| Crystal | Symmetry | Case | Theory | Result |
|---|---|---|---|---|
| rock salt LaO | Fm3̄m | +1.5% (001) biaxial strain | GGA-PBEsol | basal-plane resistivity scaling figure of merit (ρ0λ) 8.785 10⁻¹⁶ Ω m²; ρλ along the c-axis 8.430 10⁻¹⁶ Ω m²; energy relative to the unstrained structure 6.782 meV/atom; average in-plane stress (tensile positive) 4.200 GPa |
| NiAu₃ | I4/mmm | - | r2SCAN meta-GGA | basal-plane resistivity scaling figure of merit (ρ0λ) 9.309 10⁻¹⁶ Ω m²; ρλ along the c-axis 8.953 10⁻¹⁶ Ω m² |
| Ru₂CuAl₃ | P4/mmm | - | GGA-PBEsol | basal-plane resistivity scaling figure of merit (ρ0λ) 10.39 10⁻¹⁶ Ω m²; ρλ along the c-axis 22.78 10⁻¹⁶ Ω m²; Poisson's ratio νH in the Hill approximation 0.261; isotropic aggregate VP 6.600 km s⁻¹; transverse sound velocity vt of the polycrystalline aggregate 3.752 km s⁻¹; Debye temperature from elastic constants 526.5 K |
| Pt₂CuSi | P4/mmm | in the Rh₂CuSi lattice | r2SCAN meta-GGA | basal-plane resistivity scaling figure of merit (ρ0λ) 9.847 10⁻¹⁶ Ω m²; ρλ along the c-axis 9.194 10⁻¹⁶ Ω m² |
| WCu | P4/mmm | - | SG4 | basal-plane resistivity scaling figure of merit (ρ0λ) 5.177 10⁻¹⁶ Ω m²; ρλ along the c-axis 9.511 10⁻¹⁶ Ω m² |
| RuPt | P3̄m1 | in the RuNi lattice | GGA-PBEsol | basal-plane resistivity scaling figure of merit (ρ0λ) 4.350 10⁻¹⁶ Ω m²; ρλ along the c-axis 5.021 10⁻¹⁶ Ω m² |
| rock salt TiN | Fm3̄m | +0.5% (001) biaxial strain | r2SCAN meta-GGA | basal-plane resistivity scaling figure of merit (ρ0λ) 6.098 10⁻¹⁶ Ω m²; ρλ along the c-axis 6.022 10⁻¹⁶ Ω m²; energy relative to the unstrained structure 1.059 meV/atom; average in-plane stress (tensile positive) 3.451 GPa |
| SrCu2Ge | R-3m | - | r2SCAN meta-GGA | basal-plane resistivity scaling figure of merit (ρ0λ) 13.76 10⁻¹⁶ Ω m²; ρλ along the c-axis 30.24 10⁻¹⁶ Ω m² |
| RhCu₂In | I4̄m2 | in the RhZn₂In lattice | GGA-PBEsol | basal-plane resistivity scaling figure of merit (ρ0λ) 12.00 10⁻¹⁶ Ω m²; ρλ along the c-axis 7.520 10⁻¹⁶ Ω m² |
| HfVAl₂ | P4/mmm | - | GAM | basal-plane resistivity scaling figure of merit (ρ0λ) 10.96 10⁻¹⁶ Ω m²; ρλ along the c-axis 10.89 10⁻¹⁶ Ω m² |
| Zr2TiSb | P4/mmm | - | r2SCAN meta-GGA | basal-plane resistivity scaling figure of merit (ρ0λ) 11.72 10⁻¹⁶ Ω m²; ρλ along the c-axis 10.77 10⁻¹⁶ Ω m² |
| δ′-NbN | P63/mmc | +1.6% uniaxial strain along [0001], other dimensions held | r2SCAN meta-GGA | basal-plane resistivity scaling figure of merit (ρ0λ) 32.04 10⁻¹⁶ Ω m²; ρλ along the c-axis 22.66 10⁻¹⁶ Ω m²; energy relative to the unstrained structure 5.548 meV/atom; uniaxial tensile stress (negative in compression) 10.43 GPa |